Calculated properties

- orthorhombic MnMo2TiV4 in Pmmn, orthorhombic, -2.4% biaxial strain in the (001) plane: SevenNet-l3i5 (machine-learned potential) total energy per atom referenced to zero strain 11.08 meV/atom, average in-plane stress (σ_xx + σ_yy)/2 (tensile > 0) -5.300 GPa
- triclinic Cu4GeHg2S4Se4Si in P1, triclinic, -2.4% biaxial strain in the (010) plane: r2SCAN meta-GGA total energy per atom referenced to zero strain 10.44 meV/atom, average in-plane stress (σ_xx + σ_yy)/2 (tensile > 0) -3.161 GPa
- tetragonal Co5Ir in P4/mmm, tetragonal, -1.5% biaxial strain in the (001) plane, other dimensions held: DFT (PBEsol) (remark: doubtful) total energy per atom referenced to zero strain 9.908 meV/atom
- Cu4Cd2SnSiS2Se6 in Cm, +2% uniaxial strain along [001]: DFT (PBEsol) total energy per atom referenced to zero strain 1.688 meV/atom, uniaxial normal stress (compression negative) 1.275 GPa
- Cu2HgGeSe2Te2 in Amm2, +3.6% uniaxial strain along [100]: DFT (PBEsol) total energy per atom referenced to zero strain 5.426 meV/atom, uniaxial normal stress (compression negative) 1.967 GPa
- tetragonal Cu3Ti2 in P4/nmm, tetragonal, +3.6% biaxial strain in the (001) plane, other dimensions held: MACE-MPA-0 (machine-learned potential) total energy per atom referenced to zero strain 31.60 meV/atom, average in-plane stress (σ_xx + σ_yy)/2 (tensile > 0) 9.352 GPa
- tetragonal Br3CsPb in P4/mbm, tetragonal, -2% uniaxial strain along [100]: PET-MAD-S 1.6 (machine-learned potential) total energy per atom referenced to zero strain 0.932 meV/atom, uniaxial normal stress (compression negative) -0.355 GPa
- Pb4GeS2Se3 in R-3m, -1% biaxial strain in the (11-20) plane: r2SCAN meta-GGA total energy per atom referenced to zero strain 1.854 meV/atom, average in-plane stress (σ_xx + σ_yy)/2 (tensile > 0) -1.124 GPa
- tetragonal PtZn8 in I4/mmm, tetragonal, +1% biaxial strain in the (001) plane: r2SCAN meta-GGA (remark: doubtful) total energy per atom referenced to zero strain 0.973 meV/atom
- hexagonal Co3Mn in P63/mmc, hexagonal, -2% biaxial strain in the (0001) plane: MEAM (force field) total energy per atom referenced to zero strain 9.814 meV/atom, average in-plane stress (σ_xx + σ_yy)/2 (tensile > 0) -7.326 GPa
- Mg2C3 in Pnnm, +2% biaxial strain in the (001) plane: PET-OMat-S (machine-learned potential) total energy per atom referenced to zero strain 6.419 meV/atom, average in-plane stress (σ_xx + σ_yy)/2 (tensile > 0) 4.006 GPa
- orthorhombic Al2As3In3Sb2 in Imm2, orthorhombic, +1% biaxial strain in the (010) plane: N12 total energy per atom referenced to zero strain 1.827 meV/atom, average in-plane stress (σ_xx + σ_yy)/2 (tensile > 0) 1.073 GPa
- beta-V2O5 in P21/m, +1% uniaxial strain along [010]: MACE-MPA-0+D3(BJ) (machine-learned potential) total energy per atom referenced to zero strain 0.638 meV/atom, uniaxial normal stress (compression negative) 1.745 GPa
- orthorhombic CoNiRu2Si4 in Cmmm, orthorhombic, +1% biaxial strain in the (010) plane: r2SCAN meta-GGA total energy per atom referenced to zero strain 1.674 meV/atom, average in-plane stress (σ_xx + σ_yy)/2 (tensile > 0) 2.358 GPa
- CsCuCoS2 in I-4m2, +3% uniaxial strain along [001]: MACE-MPA-0 (machine-learned potential) total energy per atom referenced to zero strain 2.620 meV/atom, uniaxial normal stress (compression negative) 1.299 GPa
- tetragonal CdRu4Y6Zn in P4/mmm, tetragonal, -1.5% uniaxial strain along [001]: DFT (PBEsol) (remark: doubtful) total energy per atom referenced to zero strain 0.976 meV/atom